According to r²SCAN, Li$_4$GeS$_3$O (Cmc2$_1$) (remark: doubtful: it includes the strain energy of another functional's geometry) has a formation energy of -1.36 eV/atom.